Simulation summary

| Formula | Symmetry | Case | Theory | Remark | Ionization energy [eV] | measured |
|---|---|---|---|---|---|---|
| BaSe2(010) | C2/c | 9.6 Å film | r2SCAN | - | 4.5 | - |
| SnGe2Se3(010) | Cm | 6.0 Å film | PBEsol | - | 4.7 | - |
| AuHO2 | Pmn21 | sheet, 5 layers | rVV10 | doubtful | 6.4 | - |
| hexagonal GaP(10-10) | - | 6.7 Å film | HSE06@PBE | - | 5.8 | GaP (F-43m): ionisation energy = 5.83 eV (photothreshold) |